{"compound": "BaZn3", "space_group": "Pmmn", "method": "r2SCAN meta-GGA", "CIELAB lightness": 78, "CIELAB red-green coordinate a*": 7, "color parameter b*": 6, "C* value in CIELAB color space": 9}
{"compound": "Cu₈Au₃", "space_group": "No. 12", "method": "r2SCAN meta-GGA", "CIELAB lightness": 84, "CIELAB red-green coordinate a*": 0.00, "color parameter b*": 9, "C* value in CIELAB color space": 9}